{"formula": "InAl3As4", "sg": "P-43m", "case": "interstitial W, an ordered alloy", "xc": "DFT-r2SCAN", "remark": "the spin is unsure; a lower state may be missing", "on-site magnetic moment of W in the +1 charge state, integrated over the PAW sphere [μB]": 0.70}